Within LC-ωPBE-D3(BJ)/SMD//B3LYP-D4, H3PO4-induced Ge–F bond rupture in Ge(OH)3-F in aqueous media (with 3 extra explicit water molecules and 1 M etchant, via an associative route) (remark: this method missed its lab check) is found to have a relative Gibbs energy of the intermediate adduct (25 °C, separated reactants taken as zero) of -4.7 kJ/mol.